DFT results

1. V2Ru3In (space group P4/mmm): r²SCAN (remark: the magnetic order is undecided) net magnetization 0.12 Bohr magnetons per atom
2. CuCrO2 (space group P6_3/mmc): r²SCAN net magnetization 0.00 Bohr magnetons per atom
3. Li5Fe5Cr2O12 (space group C2): r²SCAN net magnetization 0.00 Bohr magnetons per atom
4. Co3Ga3Ge (space group R-3m): OFR2 net magnetization 0.20 Bohr magnetons per atom